1. dissociative electron attachment to gas-phase TiCl(NH$_{2}$) yielding Ti(NH$_{2}$)⁻ + Cl: r2SCAN-D4//ωB97X-D3(BJ) (remark: not checked against measurements) minimum energy thermochemically required for the reaction at 0 K 4.61 eV
2. TaN (tantalum mononitride) [P$\bar{6}$m2, #187], random distribution of C on the N sublattice, defect-to-lattice-site ratio 5.9:100, corresponding to 12% of the nitrogen positions: GGA-PBEsol density of states at the Fermi level 0.32 states/(eV atom)
3. rock salt magnesia, Sc incorporated on the Mg sublattice (Sc$_\text{Mg}$), charge state +1, free-carrier scattering neglected, defect concentration 1 × 10²⁰ cm⁻³: PBEsol (partly with r2SCAN force constants) + T-matrix and Boltzmann transport (remark: the same calculation in r2SCAN missed its lab check on dopants that give free carriers; the defect's scattering is probably a little low) lattice thermal conductivity at 300 K with defect scattering from force-constant changes only 50.3 W/(m·K)
4. CHCO adsorbed on the Ru(10$\bar{1}$1) surface: optB88-vdW//rev-vdW-DF2 (remark: the same calculation in rev-vdW-DF2 missed its lab check) ΔE$_{form}$ with CH$_{4}$, H$_{2}$O and H$_{2}$ gases as the energy reference 1.82 eV
5. reaction in which aqueous H$_{2}$O$_{2}$ retains its O–O bond while splitting the Ta–N bond of a TaO(OH)$_{2}$-NHTaO(OH)$_{2}$ cluster mimicking an oxidized tantalum nitride surface, 3 additional explicit H₂O, etchant at 1 mol L⁻¹, path starting with binding of the new group at the metal center: r2SCAN-D4/SMD//B3LYP-D4 (remark: this method missed its lab check; includes the metal's uptake of water; the metal may hold too few waters; forms with a further bridge, which can be much lower, were left out) free energy of the pre-reaction complex with respect to the isolated reactants at 25 °C -79.3 kJ mol⁻¹, G(TS1) − G(separated reactants) for Ta–O formation at 25 °C -76.5 kJ mol⁻¹, ΔG of the first intermediate (bond unbroken, new non-aqua ligand on the metal) vs. separated reactants at 25 °C -87.2 kJ mol⁻¹, G$_{rel}$ of the 2nd TS (2 H transfers, T = 25 °C, zero at isolated reactants) -96.5 kJ mol⁻¹, Gibbs free energy change at 25 °C from the separated reactants to the second intermediate, with the bond intact and a new non-water ligand on the metal center -101.0 kJ mol⁻¹, ΔG of the product complex vs. separated reactants (25 °C) -137.4 kJ mol⁻¹
6. clean (100) face of silicon with p(2×2)-ordered buckled dimers, band of the Hf-Cl stretch of Cl bonded to Hf (mixed with the motion of the slab's own bonds; the lower in wavenumber of 2 such; one mode per cell) at the reacting site after the step HfCl4 → HfCl3* + Cl*, 1.2 nm² supercell: r2SCAN+rVV10 (remark: the product may have lower forms; less sure, as it couples to atoms that were held) harm. freq. 326 cm-1
7. C54 TiSi2 [Fddd], P on Si's site: GGA-PBEsol (remark: not checked against measurements) V$_{rel}$ -1.8 Å³, rate of change of formation energy with (001) in-plane biaxial tensile strain 19 meV/%, strain coefficient of the formation energy for uniaxial stress along [100], tension positive 8 meV/%
8. gas-phase ion-pair formation e⁻ + SH(OMe) → S(OMe)⁺ + H⁻ + e⁻: CCSD(T)//ωB97X-D3(BJ) (remark: not checked against measurements) minimum energy thermochemically required for the reaction at 0 K 11.46 eV
9. GaAs (gallium(III) arsenide) [F$\bar{4}$3m, #216], interstitial helium atom at a (110)-oriented antiphase boundary, after shear displacement parallel to the boundary plane, starting from the ideal structure, defect charge q = 0: HSE06 on r2SCAN geometries (VASP) (remark: not checked against measurements) segregation energy at the lowest-energy site in the fault (negative = bound) 0.009 eV, ΔE$_{seg}$ (most favorable site near the fault, negative = segregation favored) -0.005 eV
10. (111)-oriented germanium in which every top surface atom carries one H atom, etch step (*Ge)3GeH + HBr(g) → (*Ge)3GeBr + H2(g) (HBr replacing H), 1.25 nm² supercell: rev-vdW-DF2//r2SCAN+rVV10 (remark: not checked against measurements) reactant adsorption energy (negative if bound) -0.16 eV, E(separated products) − E(separated reactants) -0.98 eV, energy of reaction from infinitely separated reactants to surface-bound products prior to desorption -1.03 eV, energy required to desorb the volatile reaction product 0.05 eV
11. monoclinic hafnia, Os incorporated on the Hf sublattice (Os$_\text{Hf}$), net magnetization 1 μB (q = -3), 0 μB (q = -4), metastable geometry for q = -3: HSE (remark: one charge is never the lowest (negative U); such barriers missed their lab check, and real ones can be far lower) electron capture barrier E$_{b}$ (classical, CCD, initial charge state q = -3) 0.06 eV, activation barrier for capture of an electron at charge -3, Marcus model 0.06 eV
12. non-crystalline In–Ga–Zn oxide with [In]:[Ga]:[Zn] = 2:1:1, In atom (with a share of the trapped electrons; neighbours O at 2.10, 2.11, 2.13 and 2.54 Å; nearest metal In at 2.98 Å; 1.7 Å from the defect) at an O vacancy (charge 0; the missing O was bonded to 4 In; nearest metals In at 1.7 Å, In at 1.9 Å, In at 2.4 Å, In at 2.7 Å and In at 3.6 Å): r²SCAN (remark: not checked against measurements; a learned potential made the glass; with the core hole its sign may differ) In 1s binding energy shift in the initial-state approximation, relative to the In mean in the pristine film 0.22 eV, initial-state chemical shift of the In 1s XPS binding energy from the same atom's defect-free value 0.36 eV
13. amorphous oxide of In and Zn in the atomic ratio 1:3, Zn atom (bonded to 4 O; 2.95 Å from the defect) at interstitial H (charge -1; as a hydroxyl; nearest metals Zn at 2.6 Å, In at 2.7 Å, In at 2.8 Å, Zn at 2.9 Å and Zn at 2.9 Å): r²SCAN (remark: such values missed their lab check; a learned potential made the glass; it may ionize in a larger cell; metals trap two of the electrons, and in HSE06 such forms are almost never as stable as charge +1) C_Q(⁶⁷Zn) -27.9 MHz, EFG asymmetry parameter η 0.35
14. Co substituting for Si at the coincidence interface of Si-terminated CoSi2(111) with N-terminated wurtzite AlN(000-1), substituting for Si 2.4 Å from the interface plane, one antisite atom per 1.10 nm², matched at 9:13 surface cells, rotated by 13.9°, AlN strained by 0.7% and 0.7%: r²SCAN (remark: not checked against measurements; an idealized interface, with no sites tried inside the AlN) E$_{seg}$ relative to a substitutional site in bulk CoSi$_{2}$ (negative if bound) -0.63 eV
15. (Ca, Zr)-codoped w-GaN with Ca on 16.7% and Zr on 16.7% of cation sites, stress-free, one Ga$_{32}$Ca$_{8}$Zr$_{8}$N$_{48}$ SQS, homogeneous ferroelectric reversal along the path through the layered-hexagonal nonpolar reference: DFT-LDA (remark: not checked against measurements) ferroelectric switching barrier 213.8 meV per formula unit, relative energy of the reversed state (initial state = 0, dopants not redistributed) -4.2 meV per formula unit, P$_{sp}$ (half the switching charge along c) 114.7 μC/cm2
16. product complex for the gas-phase ligand-exchange reaction MoCl$_{5}$ + AlH$_{3}$ → MoHCl$_{4}$ + AlH$_{2}$Cl, doublet state: ωB97X-V sum of Hirshfeld charges on the atoms of the first reactant -0.15 e, spin density summed over the first reactant's atoms 1.00